First-principles data

theta-alumina in C2/m, complex formed by a substitutional fluorine impurity at the oxygen site and hydrogen in an interstitial position, charge -1, spin 1/2, on the O site with 3 Al at a mean 1.83 Å, about C1 symmetry, nucleus: O with 3 Al at 1.78 to 1.85 Å, 3.37 Å from the atom with the most spin by DFT-HSE06 (remark: this charge is never the stable one) => principal component of A(¹⁷O) with the smallest absolute value -73.8 MHz, intermediate-magnitude principal value of the ¹⁷O hyperfine tensor -74.3 MHz, largest-magnitude principal value of the ¹⁷O hyperfine tensor -89.2 MHz, core spin-polarisation contribution to A_iso(¹⁷O) 2.46 MHz
monoclinic hafnium oxide, complex formed by a substitutional barium impurity at the hafnium site and fluorine in an interstitial position, charge 0, spin 1/2, about C1 symmetry, nucleus: O with 1 O at 1.45 Å, 2 Hf at 2.09 to 2.77 Å and 1 Ba at 2.70 Å, part of the defect, 4.78 Å from the atom with the most spin by DFT-HSE06 (remark: a lower, rearranged state exists) => principal component of A(¹⁷O) with the smallest absolute value -0.26 MHz, intermediate-magnitude principal value of the ¹⁷O hyperfine tensor -0.36 MHz, largest-magnitude principal value of the ¹⁷O hyperfine tensor -1.77 MHz, core spin-polarisation contribution to A_iso(¹⁷O) 0.35 MHz
rutile SnO2 in P42/mnm, Co on Sn's site, charge -1, spin 2, about D2h symmetry, nucleus: O with 1 Co at 2.01 Å and 2 Sn at 2.05 Å, 2.01 Å from the atom with the most spin, mean of 2 alike by DFT-HSE06 => principal component of A(¹⁷O) with the smallest absolute value -13.6 MHz, intermediate-magnitude principal value of the ¹⁷O hyperfine tensor -16.4 MHz, largest-magnitude principal value of the ¹⁷O hyperfine tensor -25.0 MHz, core spin-polarisation contribution to A_iso(¹⁷O) 3.99 MHz
monoclinic ZrO2 in P21/c, La on Zr's site next to interstitial H, charge +1, spin 1/2, about C1 symmetry, nucleus: O with 2 Zr at 2.06 to 2.13 Å, 1 O at 2.10 Å and 1 La at 2.35 Å, with the most spin by DFT-HSE06 (remark: a lower, rearranged state exists) => principal component of A(¹⁷O) with the smallest absolute value 21.5 MHz, intermediate-magnitude principal value of the ¹⁷O hyperfine tensor 22.8 MHz, largest-magnitude principal value of the ¹⁷O hyperfine tensor -221 MHz, core spin-polarisation contribution to A_iso(¹⁷O) 69.8 MHz
rutile germanium dioxide, complex formed by a substitutional gallium impurity at the germanium site and a substitutional gallium impurity at the germanium site, charge 0, spin 1, about Cs symmetry, nucleus: O with 3 Ge at 1.89 to 1.90 Å, 2.61 Å from the atom with the most spin, mean of 2 alike by DFT-HSE06 => principal component of A(¹⁷O) with the smallest absolute value 0.31 MHz, intermediate-magnitude principal value of the ¹⁷O hyperfine tensor 0.60 MHz, largest-magnitude principal value of the ¹⁷O hyperfine tensor -8.04 MHz, core spin-polarisation contribution to A_iso(¹⁷O) 2.19 MHz
B4 zinc oxide, complex formed by a substitutional silver impurity at the zinc site and a substitutional nitrogen impurity at the oxygen site, charge -1, spin 1/2, about C3v symmetry, nucleus: O with 4 Zn at 1.98 Å, 5.41 Å from the atom with the most spin by DFT-HSE06 => principal component of A(¹⁷O) with the smallest absolute value -1.54 MHz, intermediate-magnitude principal value of the ¹⁷O hyperfine tensor -1.54 MHz, largest-magnitude principal value of the ¹⁷O hyperfine tensor -2.17 MHz, core spin-polarisation contribution to A_iso(¹⁷O) 0.03 MHz
tetragonal strontium titanate, substitutional ruthenium impurity at the titanium site, charge 0, spin 1, about C1 symmetry, nucleus: O with 1 Ti at 1.94 Å, 1 Ru at 1.99 Å and 4 Sr at 2.72 to 2.78 Å, 1.99 Å from the atom with the most spin by DFT-HSE06 (remark: some of the distortion may be the host's own) => principal component of A(¹⁷O) with the smallest absolute value 2.68 MHz, intermediate-magnitude principal value of the ¹⁷O hyperfine tensor 4.49 MHz, largest-magnitude principal value of the ¹⁷O hyperfine tensor -8.80 MHz, core spin-polarisation contribution to A_iso(¹⁷O) 2.44 MHz
HZO in Pc, complex formed by a substitutional strontium impurity at the hafnium site and the oxygen vacancy, polar orthorhombic phase, Hf and Zr in alternate (001) planes, charge -1, spin 1/2, on the O site with 2 Hf and 1 Zr at a mean 2.11 Å, about C1 symmetry, nucleus: O with 2 Hf at 2.03 to 2.23 Å and 1 Zr at 2.15 Å, 4.03 Å from the atom with the most spin by DFT-HSE06 => principal component of A(¹⁷O) with the smallest absolute value -5.53 MHz, intermediate-magnitude principal value of the ¹⁷O hyperfine tensor -5.76 MHz, largest-magnitude principal value of the ¹⁷O hyperfine tensor -11.4 MHz, core spin-polarisation contribution to A_iso(¹⁷O) 1.20 MHz
periclase (magnesium oxide), complex formed by a substitutional boron impurity at the magnesium site and a substitutional fluorine impurity at the oxygen site, charge +1, spin 1/2, about Cs symmetry, nucleus: O with 1 B at 1.51 Å and 5 Mg at 2.09 to 2.46 Å, 1.51 Å from the atom with the most spin by DFT-HSE06 => principal component of A(¹⁷O) with the smallest absolute value -42.2 MHz, intermediate-magnitude principal value of the ¹⁷O hyperfine tensor -42.5 MHz, largest-magnitude principal value of the ¹⁷O hyperfine tensor -58.4 MHz, core spin-polarisation contribution to A_iso(¹⁷O) 2.51 MHz
anatase (titanium dioxide), complex formed by a substitutional aluminum impurity at the titanium site and a substitutional fluorine impurity at the oxygen site, charge +1, spin 1/2, about C1 symmetry, nucleus: O with 3 Ti at 1.92 to 1.99 Å, 2.73 Å from the atom with the most spin by DFT-HSE06 (remark: a lower, rearranged state exists) => principal component of A(¹⁷O) with the smallest absolute value -2.15 MHz, intermediate-magnitude principal value of the ¹⁷O hyperfine tensor -2.30 MHz, largest-magnitude principal value of the ¹⁷O hyperfine tensor -20.6 MHz, core spin-polarisation contribution to A_iso(¹⁷O) 5.05 MHz